Task: estimate the r2SCAN meta-GGA result for Mg3Sn (I4/mmm).
Answer: formation energy -0.11 eV per atom

Q: What does r2SCAN+U give for Co2MnO6Si (P-1, no. 2)?
A: The formation energy is -2.00 eV per atom.